{"formula": "chalcopyrite BeGeAs2", "xc": "r²SCAN", "electronic permittivity": 11.2, "ionic permittivity": 1.06, "refractive index": 3.34, "birefringence": 0.016, "reflectance below the gap": 0.291, "electronic polarisability [Å³ per formula unit]": 14.6}
{"formula": "BaSrAg2P2", "sg": "P-3m1", "xc": "HSE06", "electronic permittivity": 9.83, "refractive index": 3.14, "birefringence": 0.503, "reflectance below the gap": 0.267, "electronic polarisability [Å³ per formula unit]": 26.0}